Computed values

Calculations on an O atom (bonded to 2 In and 2 Zn; 3.75 Å from the defect) at interstitial H (charge -1; as a hydroxyl; nearest metals Ga at 2.3 Å, Zn at 2.4 Å, Zn at 2.7 Å, In at 2.8 Å and Ga at 2.8 Å) in amorphous In-Ga-Zn oxide (In:Ga:Zn = 1:3:2) with r²SCAN (remark: not checked against measurements; a learned potential made the glass; metals trap two of the electrons, and in HSE06 such forms are almost never as stable as charge +1; includes a lasting rearrangement of the glass; without the cell's charged background, about 0.2 eV higher per unit of positive charge; with the core hole its sign may differ) yield an initial-state O 1s binding-energy shift (relative to its element's mean in the defect-free film) of -0.35 eV and an initial-state O 1s binding-energy shift (relative to the same atom without the defect) of 0.18 eV.

Calculations on HCO adsorbed on Ru(0001) with a precoverage of 2.9 PF₃ nm⁻² (surface cell area 1.02 nm²) with r²SCAN+rVV10//rev-vdW-DF2 (remark: the same calculation in rev-vdW-DF2 missed its lab check on clean surfaces) yield a formation energy (against CH4(g), H2O(g) and H2(g)) of 1.24 eV.